Compound & Space group & Method & Remark & Result \\
\hline
KCu$_{2}$NbS$_{4}$ & No. 40 & r2SCAN+SOC & - & σ/τ (undoped, 900 K) 7.7e-05 ×10¹⁸ per Ω m s \\
magnesium silicide & No. 225 & r2SCAN+SOC & The undoped crystal's own electrons and holes change the coefficient by 10 μV/K or more up to 10¹⁹ per cm³ at 600 K and up to 10¹⁹ at 900 K, and the second set's often at heavier doping and lower temperature too. Those values, of which some even have their sign reversed, hang on the gap, and on giving electrons and holes the same relaxation time. r2SCAN usually makes a gap too narrow. HSE06 gives these bands a gap of 0.55 eV & σ/τ (undoped, 300 K) 0.00092 ×10¹⁸ per Ω m s; σ/τ (undoped, 600 K) 0.18 ×10¹⁸ per Ω m s; σ/τ (undoped, 900 K) 1.4 ×10¹⁸ per Ω m s \\
Tl$_{3}$SbS$_{3}$ & No. 160 & r2SCAN+SOC & The undoped crystal's own electrons and holes change the coefficient by 10 μV/K or more up to 10¹⁸ per cm³ at 900 K, and the second set's often at heavier doping and lower temperature too. Those values hang on the gap, and on giving electrons and holes the same relaxation time. r2SCAN usually makes a gap too narrow. HSE06 gives these bands a gap of 1.58 eV & σ/τ (undoped, 900 K) 0.0036 ×10¹⁸ per Ω m s \\
bismuth disulfide & No. 12 & r2SCAN+SOC & The undoped crystal's own electrons and holes change the coefficient by 10 μV/K or more up to 10¹⁸ per cm³ at 900 K, and the second set's often at heavier doping and lower temperature too. Those values hang on the gap, and on giving electrons and holes the same relaxation time. r2SCAN usually makes a gap too narrow. HSE06 gives these bands a gap of 1.23 eV & electrical conductivity per relaxation time σ/τ of the undoped material in its most conductive direction at 600 K 0.0016 ×10¹⁸ per Ω m s; electrical conductivity per relaxation time σ/τ of the undoped material in its most conductive direction at 900 K 0.059 ×10¹⁸ per Ω m s; undoped electrical conductivity normalised by relaxation time τ (second principal axis, 600 K) 0.0010 ×10¹⁸ per Ω m s; undoped electrical conductivity normalised by relaxation time τ (second principal axis, 900 K) 0.043 ×10¹⁸ per Ω m s; undoped σ/τ along the least conducting axis at 600 K 0.00024 ×10¹⁸ per Ω m s; undoped σ/τ along the least conducting axis at 900 K 0.010 ×10¹⁸ per Ω m s \\